Simulation summary

At the r2SCAN meta-GGA level, an O vacancy near the interface of amorphous HfO2 on amorphous In2O3 (4.1 Å into the amorphous HfO2 from interface 1, at a site bonded to 4 Hf) (remark: one site in one model; shallow levels aren't counted; the defect moves or rebonds away from this site; a lower structure may be missing) shows an equilibrium charge state over the entire bandgap of amorphous In₂O₃ of 2 e.